We ran DD-PBE0 on HSE06 geometries on a vanadium-on-boron substitution in zinc blende boron nitride (q = +1, S = 1/2, near-D2d symmetry) and found that its spin population summed over all B atoms is 0.07 electrons, its spin population summed over all N atoms is -0.01 electrons and its spin population summed over all V atoms is 0.94 electrons.